Calculated properties

[isotropic Eliashberg theory in r2SCAN] BaLaPt2 (space group P21/m): Tc (iso. Eliashberg, r2SCAN) = 0.0 K
[r2SCAN+rVV10] CsTlI3 (space group Cm): formation energy = -0.94 eV/atom
[PET-OMat, Reuss's bound at 300 K (on a structure that the potential relaxed and DFT didn't)] cubic VOsSb (space group F-43m): MLIP-predicted bulk modulus (Reuss average) at room temperature = 167 GPa
[r2SCAN+rVV10] monoclinic KSbP2S6 (space group P21): ε(0) = 17.7